compound; system; theory; remark; result
H-covered AlN(0001); reaction GaH(g) + H* → GaH2* (insertion in a surface bond) at a surface Al atom, H on three top atoms in four, 1.00 nm² cell; ωB97M-V//r2SCAN+rVV10; not checked against measurements; "activation barrier (from the adsorbed state) 1.46 eV; transition-state energy (relative to the separated reactants) -1.15 eV; reverse barrier 1.45 eV"
alpha-cristobalite SiO₂ (101) surface, single silanol coverage 4.9 /nm²; "reaction O-SiMe3* + SiH2Cl2 → O-SiH2Cl* + SiMe3Cl (inhibitor's displacement; following O-H* + SiMe3(NMe2) → O-SiMe3* + HNMe2; the grafted Si is bonded to one O of the surface), A = 1.63 nm² per surface cell"; rev-vdW-DF2//r2SCAN+rVV10; not checked against measurements; "activation barrier (from the adsorbed state) 2.14 eV; transition-state energy (relative to the separated reactants) 1.74 eV; overall barrier (largest rise from any state to a later one, desorption included) 2.14 eV"